With r2SCAN+D3(BJ)+SOC, we obtain for FrKNaP (P-3m1) (remark: doubtful: it relaxed to a cell whose proportions differ from the given one's by over 8%) an electron band mass of 0.15 m_0.